Relaxed structures from a DFT study of an N vacancy near the interface of SiO2 on GaN(1-100)

They can include metastable forms and reference structures, such as a clean host or a free molecule. Learned potentials proposed many of the starting structures, and made any amorphous part.

A periodic cell (Ga160H8N159O140Si70, charge +3), relaxed in HSE06:
537
Lattice="12.7344 10.3688 0 -12.7344 10.3688 0 -0.7418 0.9081 25.2844" pbc="T T T"
N -1.839 4.698 0.418
N -1.839 15.073 0.421
Ga -1.831 2.723 0.581
N 4.576 4.834 0.631
Ga -1.8 7.939 0.622
Ga 1.392 8.049 0.581
N -1.881 9.889 0.645
N 10.852 9.891 0.645
N -11.27 10.039 0.601
N 1.462 10.035 0.601
Ga -1.829 13.105 0.585
N 4.571 15.205 0.633
Ga -1.8 18.307 0.644
Ga 1.393 18.416 0.596
Ga 1.406 2.791 0.673
N -5.024 4.605 0.698
N 1.395 4.747 0.665
Ga -5.014 8.021 0.662
Ga 7.74 8.019 0.69
Ga 1.405 13.171 0.677
N -5.019 14.981 0.701
N 1.396 15.12 0.668
Ga -8.187 8.057 0.794
Ga 4.562 8.058 0.778
N -8.11 10.011 0.826
N 4.618 10.01 0.827
Ga -8.136 13.246 0.792
Ga 4.591 13.251 0.796
N -5.035 9.986 0.902
N 7.693 9.986 0.905
Ga -5.002 13.07 0.934
Ga 7.724 13.061 0.926
Ga -0.256 5.423 1.442
Ga -0.214 0.236 1.481
Ga -3.402 5.351 1.516
Ga -0.215 10.62 1.464
Ga -3.394 15.737 1.533
Ga -0.253 15.802 1.458
N -0.223 2.19 1.567
Ga -6.567 5.425 1.639
Ga 6.174 5.426 1.64
Ga 2.973 5.472 1.572
N -3.396 7.304 1.59
N -0.186 7.377 1.582
N -0.222 12.563 1.574
Ga 2.967 15.855 1.586
N -3.392 17.685 1.625
N -0.184 17.751 1.588
N -6.572 7.37 1.681
N 2.918 7.415 1.652
N 6.155 7.37 1.685
Ga -9.746 10.65 1.679
Ga -3.389 10.589 1.702
Ga 9.345 10.579 1.708
Ga 2.987 10.659 1.674
N -3.327 12.527 1.726
N 9.399 12.525 1.714
N -9.749 12.604 1.676
N 2.978 12.604 1.686
N 2.92 17.795 1.673
Ga -6.587 10.638 1.826
Ga 6.145 10.638 1.828
N -6.618 12.576 1.832
N 6.109 12.575 1.832
N -0.229 4.791 3.345
N -0.229 15.17 3.349
Ga -0.224 2.815 3.394
N -3.392 4.778 3.41
N 2.973 4.816 3.431
Ga -3.432 7.976 3.383
Ga -0.205 8.035 3.383
Ga 2.979 8.033 3.438
N -0.206 9.983 3.369
Ga -0.223 13.218 3.4
N -3.385 15.154 3.418
N 2.97 15.189 3.436
Ga -0.202 18.378 3.416
N -0.206 20.346 3.37
Ga -3.378 2.818 3.498
Ga 2.981 2.851 3.484
Ga -9.793 8.029 3.494
Ga -6.587 8.004 3.508
Ga 6.167 8.004 3.51
Ga 9.351 7.974 3.456
N -3.377 9.927 3.522
N 9.346 9.933 3.52
N -9.763 9.988 3.496
N 2.96 9.983 3.5
Ga -3.366 13.208 3.51
Ga 2.97 13.239 3.494
N -6.58 15.176 3.493
N 6.151 15.175 3.492
N -6.58 9.952 3.608
N 6.142 9.952 3.61
Ga -6.58 13.225 3.598
Ga 6.144 13.225 3.597
Ga -1.795 5.398 4.309
Ga 1.353 5.409 4.306
N -1.781 7.36 4.347
Ga -1.768 10.639 4.332
Ga 1.349 10.663 4.327
Ga -1.788 15.801 4.342
Ga 1.351 15.811 4.337
N -1.779 2.18 4.389
N 1.361 2.207 4.361
Ga -4.973 5.419 4.38
Ga 4.554 5.44 4.392
N -8.192 7.395 4.425
N -4.965 7.372 4.419
N 1.344 7.375 4.395
N 4.531 7.394 4.428
N 7.76 7.373 4.421
Ga -11.379 10.609 4.353
Ga -4.967 10.608 4.443
Ga 7.768 10.599 4.445
Ga 10.96 10.582 4.362
N -4.953 12.561 4.449
N -1.77 12.567 4.41
N 1.354 12.592 4.38
N 7.771 12.562 4.447
Ga -4.963 15.798 4.384
Ga 4.545 15.819 4.395
N -1.778 17.751 4.391
N 1.357 17.762 4.416
Ga -8.192 10.62 4.45
Ga 4.542 10.628 4.45
N -8.193 12.578 4.458
N 4.532 12.577 4.46
Ga -2.137 8.146 5.995
Ga 1.706 8.155 6.044
Ga -1.844 2.763 6.204
Ga 1.412 2.771 6.187
N -4.974 4.794 6.231
N -1.822 4.782 6.179
N 1.384 4.791 6.176
N 4.56 4.805 6.239
Ga -5.043 8.018 6.249
N -11.366 10.001 6.213
N -1.787 9.973 6.212
N 1.374 9.99 6.208
N 10.951 9.989 6.223
Ga -1.789 13.215 6.235
Ga 1.359 13.221 6.217
N -4.968 15.165 6.231
N -1.792 15.163 6.201
N 1.36 15.169 6.194
N 4.556 15.175 6.238
Ga -1.776 18.391 6.231
Ga 1.368 18.401 6.248
Ga -8.2 8.023 6.262
Ga 4.611 8.028 6.259
Ga 7.771 8.015 6.253
N -8.181 9.974 6.272
N -4.966 9.963 6.275
N 4.537 9.971 6.276
N 7.753 9.967 6.273
Ga -8.164 13.213 6.269
Ga -4.965 13.215 6.265
Ga 4.551 13.227 6.268
Ga 7.75 13.202 6.265
Ga -0.219 4.923 7.136
Ga 2.969 5.416 7.147
Ga -0.216 15.815 7.147
Ga 2.947 15.814 7.138
N -0.216 2.261 7.155
Ga -3.396 5.405 7.161
N -6.597 7.379 7.176
N -3.364 7.371 7.165
N 2.938 7.383 7.217
N 6.158 7.379 7.177
Ga -9.776 10.603 7.167
Ga -6.586 10.617 7.165
Ga -3.397 10.648 7.176
Ga -0.206 10.602 7.16
Ga 6.155 10.617 7.165
Ga 9.353 10.598 7.162
Ga 2.977 10.655 7.186
N -0.215 12.539 7.159
N -9.766 12.568 7.154
N -6.562 12.573 7.166
N -3.372 12.578 7.185
N 2.946 12.584 7.151
N 6.154 12.573 7.166
N 9.339 12.564 7.189
Ga -6.558 15.794 7.156
Ga -3.372 15.801 7.154
Ga 6.155 15.795 7.155
N -3.364 17.754 7.158
N -0.2 17.767 7.204
N 2.949 17.767 7.201
Ga -0.206 20.98 7.158
Ga -0.223 2.777 9.037
N -3.373 4.796 8.998
N -0.215 4.809 9.005
N 2.956 4.803 8.972
Ga -6.593 8.023 9.018
Ga -3.366 8.045 9.002
Ga 6.155 8.024 9.018
N -9.773 9.977 8.993
N -6.582 9.972 8.983
N -3.373 9.985 8.99
N -0.195 9.965 9.002
N 2.957 9.985 8.996
N 6.144 9.973 8.984
N 9.352 9.978 8.992
Ga -9.762 13.202 8.98
Ga -6.563 13.215 8.999
Ga -3.392 13.225 9.028
Ga -0.222 13.222 8.983
Ga 2.966 13.232 8.977
Ga 6.164 13.217 8.998
Ga 9.335 13.202 9.031
N -6.561 15.168 8.994
N -3.377 15.167 8.997
N -0.219 15.17 8.986
N 2.955 15.179 8.97
N 6.174 15.17 8.993
Ga -3.36 18.388 8.994
N -0.204 20.36 8.99
Ga 2.977 8.054 9.084
Ga -0.178 18.399 9.06
Ga 2.958 18.398 9.062
Ga -0.146 8.171 9.537
N 1.382 2.182 9.875
Ga -4.971 5.409 9.948
Ga 1.395 5.442 9.931
Ga 4.571 5.443 9.886
N -4.954 7.367 9.858
N 7.768 7.365 9.865
Ga -8.18 10.597 9.916
Ga -5.004 10.636 9.887
Ga -1.815 10.649 9.932
Ga 4.567 10.608 9.923
Ga 7.738 10.628 9.882
Ga 10.939 10.602 9.923
N -8.162 12.561 9.87
N -1.796 12.582 9.942
N 1.37 12.565 9.864
N 4.564 12.563 9.869
Ga -4.96 15.782 9.945
Ga 1.369 15.837 9.912
Ga 4.558 15.817 9.882
N -1.811 2.206 9.955
Ga -1.817 5.4 9.975
N -8.18 7.398 9.981
N -1.778 7.368 9.972
N 4.552 7.396 9.98
Ga -11.346 10.574 9.95
Ga 1.419 10.632 9.965
N -4.986 12.587 9.953
N 7.739 12.587 9.953
Ga -1.801 15.795 9.957
N -1.777 17.749 9.953
N 1.446 7.392 10.129
N 1.4 17.782 10.078
Ga 1.382 2.866 11.664
N 1.362 4.834 11.726
N 4.562 4.806 11.681
Ga -4.969 8.039 11.655
Ga 7.779 8.039 11.655
N -1.781 9.948 11.727
N -8.198 9.962 11.728
N -5.007 9.982 11.674
N 4.529 9.961 11.73
N 7.72 9.984 11.674
N 10.948 9.959 11.731
Ga -8.174 13.215 11.678
Ga 4.554 13.222 11.676
Ga 1.376 13.258 11.653
N 1.361 15.212 11.716
N 4.561 15.175 11.678
Ga -1.796 2.846 11.807
N -4.947 4.778 11.798
N -1.826 4.801 11.812
N -11.347 9.937 11.765
N 1.377 9.925 11.763
Ga -5.018 13.21 11.825
Ga -1.789 13.234 11.792
Ga 7.708 13.203 11.825
N -4.944 15.149 11.798
N -1.826 15.174 11.803
Ga -1.773 18.377 11.786
Ga -8.163 8.027 11.856
Ga -1.804 8.005 11.862
Ga 4.587 8.029 11.86
Ga 1.413 18.385 12.029
Ga 1.457 8.028 12.159
N -9.778 12.597 12.525
N 2.948 12.596 12.517
N -0.163 2.15 12.619
N -6.484 7.334 12.607
N 6.252 7.333 12.609
Ga -3.416 10.59 12.607
Ga 9.324 10.584 12.602
N -3.391 12.518 12.642
N -0.163 12.518 12.613
N 9.333 12.52 12.649
Ga 2.995 5.402 12.672
N -3.431 7.415 12.668
Ga -6.601 10.549 12.675
Ga 6.139 10.548 12.676
Ga -9.769 10.614 12.728
Ga -0.203 10.56 12.713
Ga 2.97 10.629 12.73
N -6.638 12.51 12.724
N 6.089 12.509 12.723
Ga -6.582 15.746 12.661
Ga 6.141 15.748 12.661
Ga 2.984 15.787 12.66
N -3.412 17.796 12.65
Ga -0.201 20.915 12.704
Ga -3.404 5.43 12.834
Ga -0.21 5.362 12.773
Ga -0.212 15.747 12.759
Ga -3.39 15.817 12.824
N -0.24 7.32 12.932
N -0.241 17.697 12.909
N 3.11 7.367 13.123
N 3.099 17.741 13.1
H -3.361 12.792 13.625
H 9.357 12.784 13.634
O 2.882 14.813 14.149
O 2.872 4.439 14.162
O -6.634 9.532 14.183
O 6.087 9.529 14.183
O -3.572 9.771 14.191
O 9.152 9.775 14.19
H 2.861 10.249 14.199
H -9.84 10.274 14.207
Si -9.838 13.223 14.174
Si 2.893 13.232 14.167
O -0.183 14.708 14.246
O -6.757 14.773 14.177
O 5.989 14.77 14.177
Si 0.038 2.753 14.261
O -0.182 4.333 14.26
Si -6.369 7.963 14.26
Si 6.377 7.963 14.261
Si -3.531 8.181 14.281
O -0.217 9.603 14.266
Si 0.038 13.131 14.254
Si -6.975 13.204 14.338
Si 5.756 13.202 14.338
Si -3.515 18.552 14.261
O -0.22 19.983 14.268
Si -0.58 18.448 14.525
O -3.265 5.042 14.598
Si -0.589 8.076 14.55
O -3.272 15.408 14.59
O 1.51 2.286 14.78
O -8.459 12.716 14.818
O 1.508 12.661 14.775
O 4.27 12.713 14.81
O -7.53 7.063 14.926
O 5.219 7.065 14.94
Si 3.649 7.478 14.921
O -4.916 7.599 14.9
O 7.832 7.599 14.886
O -2.136 7.759 14.945
Si 3.631 17.85 14.895
O -2.127 18.13 14.934
O -1.083 12.291 15.048
O -1.09 1.922 15.052
O -6.062 12.519 15.438
O 6.663 12.517 15.442
O -9.029 8.914 15.68
O 3.707 8.916 15.692
O 0.159 7.378 15.778
O 2.843 16.816 15.838
O 0.163 17.753 15.762
O 2.853 6.444 15.855
Si -3.378 4.708 16.173
Si -3.378 15.081 16.165
O -4.838 14.502 16.498
O 7.893 14.503 16.496
Si -1.373 2.288 16.601
O -2.355 3.536 16.59
Si -1.372 12.66 16.596
O -2.353 13.907 16.582
Si -5.465 13.073 16.832
Si 7.269 13.071 16.832
O -4.492 11.85 17.147
O 8.253 11.854 17.137
O 0.028 2.714 17.259
O -3.126 5.872 17.257
Si -8.835 9.161 17.293
Si 3.901 9.166 17.306
O 0.03 13.079 17.26
O -3.127 16.241 17.253
Si 0.099 7.581 17.404
O -1.967 11.396 17.394
O 10.772 11.393 17.402
Si 0.096 17.953 17.386
Si 2.79 6.41 17.491
Si 2.783 16.779 17.474
O 0.402 9.156 17.59
O -9.943 10.287 17.642
O 0.4 19.527 17.584
O 2.79 10.29 17.65
O 1.249 6.58 17.944
O 1.244 16.95 17.931
O -9.104 7.701 17.955
O 3.632 7.706 17.967
O -7.45 9.626 18.01
O 5.286 9.63 18.019
O -6.435 13.334 18.076
O 6.307 13.326 18.081
O 3.418 15.459 18.143
O 3.428 5.093 18.16
O -1.256 7.281 18.198
Si -3.374 11.442 18.194
Si 9.36 11.443 18.195
O -1.257 17.653 18.186
Si -11.292 9.985 18.484
Si 1.44 9.987 18.491
Si -2.62 6.538 18.635
Si -2.62 16.911 18.628
Si 0.437 2.502 18.807
O -3.698 10.018 18.796
O 9.021 10.024 18.799
Si 0.434 12.871 18.809
O 1.65 3.463 19.103
O -3.795 7.512 19.148
O -11.917 11.333 19.062
O 0.811 11.332 19.067
O 1.65 13.828 19.11
O -3.797 17.885 19.139
Si 3.106 4.022 19.343
O -3.312 12.597 19.325
O 9.424 12.601 19.323
Si 3.104 14.397 19.335
O -8.577 13.182 19.392
O 4.158 13.189 19.388
Si -6.994 12.933 19.527
Si 5.738 12.932 19.53
Si -7.103 9.855 19.605
Si 5.632 9.853 19.616
O 1.844 9.005 19.682
O 1.848 19.375 19.678
O -0.778 2.935 19.755
Si -4.182 8.905 19.84
Si 8.552 8.904 19.842
O -6.685 11.393 19.839
O -0.782 13.305 19.755
O -2.3 5.6 19.937
O 6.04 11.393 19.852
O -2.303 15.977 19.935
O -5.793 8.99 20.048
O 6.941 8.987 20.058
Si -2.13 2.389 20.422
Si -2.134 12.764 20.424
O -8.418 9.575 20.527
O 4.315 9.565 20.534
O -6.344 13.79 20.746
O 6.39 13.788 20.748
O 3.12 4.682 20.807
Si -9.811 8.787 20.839
Si 2.921 8.78 20.842
O 3.123 15.062 20.798
O 3.314 7.239 20.933
O 3.326 17.617 20.932
O -1.838 11.289 20.977
O 10.902 11.28 20.963
O -4.567 5.327 21.162
O 5.477 5.821 21.231
O -3.313 9.106 21.212
O 9.426 9.102 21.209
O -4.569 15.701 21.165
O 5.482 16.192 21.232
Si -2.97 5.069 21.319
Si -2.97 15.449 21.319
O -2.639 3.491 21.48
Si 3.879 5.884 21.525
O -2.643 13.869 21.479
Si -6.043 15.159 21.541
Si 6.693 15.158 21.539
Si 3.883 16.259 21.523
O -0.679 8.988 21.774
Si -2.023 9.912 21.788
O -0.675 19.353 21.78
Si -2.019 20.277 21.787
O -10.67 9.165 22.145
O 2.062 9.162 22.147
O -2.394 5.748 22.712
O -2.393 16.125 22.713
Si 0.581 9.29 22.779
Si 0.585 19.658 22.784
O 3.491 5.779 23.109
O -12.425 10.872 23.121
O 0.307 10.873 23.122
O 3.493 16.153 23.107
O -6.029 15.057 23.17
O 6.712 15.055 23.169
O -2.21 10.406 23.316
O 10.523 10.414 23.308
O -4.52 11.043 23.831
O 8.21 11.037 23.834
O -7.303 11.071 23.893
O 5.423 11.063 23.895
O -10.105 11.263 23.852
O 2.626 11.259 23.852
O -4.461 6.62 23.976
O -4.46 16.989 23.969
Si -2.856 6.457 24.093
O 0.549 8.428 24.145
Si -2.855 16.834 24.098
Si -5.834 5.858 24.247
O -7.104 6.824 24.151
O 5.632 6.825 24.152
Si -5.831 16.229 24.249
O 0.557 18.8 24.152
Si -2.986 11.402 24.275
Si 9.745 11.398 24.277
Si -11.639 11.658 24.254
Si 1.094 11.661 24.252
O -2.645 2.592 24.364
O 0.787 2.851 24.363
Si 4.041 6.614 24.359
O -2.27 7.903 24.373
H -5.705 8.744 24.435
O -2.633 12.961 24.373
O 0.785 13.219 24.371
Si 4.037 16.987 24.361
O -2.279 18.284 24.381
O -9.262 8.093 24.524
O 3.466 8.086 24.519
H 7.029 8.735 24.461
Si -5.872 11.542 24.538
Si 6.857 11.533 24.54
Si -8.701 11.67 24.495
Si 4.029 11.671 24.496
O -8.648 13.261 24.544
O 4.073 13.261 24.549
O -5.774 13.111 24.663
O 6.94 13.104 24.655
H 0.688 5.988 24.982
H 0.686 16.364 24.987
